Computed values

[DD-RSH-CAM] α-aluminum fluoride (R-3c), nitrogen at an interstitial site: shortest N–F bond length, q = +1 = 1.37 angstrom, shortest N–F bond length, q = 0 = 1.32 angstrom, shortest N–F bond length, q = -1 = 1.43 angstrom
[DD-RSH-CAM] fluorite calcium fluoride, nitrogen dopant on a fluorine site: shortest N–F bond length, q = +1 = 1.44 angstrom, off-centre displacement of the N atom at charge +1 = 1.08 angstrom, shortest N–Ca bond length, q = 0 = 2.44 angstrom, off-centre displacement of the N atom at charge 0 = 0.00 angstrom, shortest N–Ca bond length, q = -1 = 2.29 angstrom, off-centre displacement of the N atom at charge -1 = 0.00 angstrom